DFT results

We ran RPBE on germanium-site indium in hafnium germanate in Cmmm (1 of 4 replaced) (remark: doubtful: it includes the strain energy of another functional's geometry) and found that its substitutional energy is 1.28 eV.
We ran DFT-PBEsol on F substituting for O (site 1 of 2) in BaZrO3 in I4/mcm (1 in 18) and found that its substitutional energy is 0.60 eV.
We ran DFT-PBE on Zn substituting for Al in B20 PtAl in P213 (1 in 16) and found that its substitutional energy is 1.22 eV.
We ran r2SCAN+D3(BJ) on tellurium-site antimony (site 2 of 2) in SnSTe in P3m1 (1 of 8 replaced) and found that its substitutional energy is 0.51 eV.
When Br substituting for Se (site 2 of 3) in PtSeTe in Cm (1 in 9) is calculated with rev-vdW-DF2 (remark: doubtful: it includes the strain energy of another functional's geometry), the substitutional energy is 0.22 eV.
When sulfur-site boron in strontium sulfite in P21/m (1 of 6 replaced) is calculated with DFT-PBEsol, the substitutional energy is -0.64 eV.
We ran PBE+D3(BJ) on tellurium-site iodine (site 4 of 4) in Sb6S2Se3Te4 in P1 (1 of 8 replaced) (remark: doubtful) and found that its substitutional energy is -0.06 eV.
We ran DFT-PBE on molybdenum-site tungsten in NbMoCN in R3m (1 of 7 replaced) and found that its substitutional energy is 0.28 eV.
We ran DFT (r2SCAN) on titanium-site tin (next to 6 N) in Ti3CN2 in P-3m1 (1 of 12 replaced) and found that its substitutional energy is 6.85 eV.
We ran DFT-PBE on germanium-site indium in germanium(IV) nitride in I-43d (1 of 12 replaced) and found that its substitutional energy is 2.01 eV.
When tin-site aluminum (4-fold site) in SnCSi in P3m1 (1 of 8 replaced) is calculated with DFT-PBEsol, the substitutional energy is -1.26 eV.
We ran DFT-PBE on antimony-site silicon (site 3 of 4) in In5AlAs2Sb4 in P3m1 (1 of 16 replaced) and found that its substitutional energy is 0.88 eV.